DFT results

The (110) surface of Pt2CuIn (space group P4/mmm) was studied in r2SCAN, where its electron work function equals 4.39 eV.
The (101) surface of Nb2VC2 (space group C2/m) was studied in PBEsol, where its electron work function equals 3.72 eV.
The (001) surface of ScSnTe3 (space group P21/m) was studied in r2SCAN+rVV10, where its electron work function equals 5.51 eV.
Within r2SCAN, FeB-type hafnium monosilicide (001) (space group Pnma) is found to have an electron work function of 3.74 eV.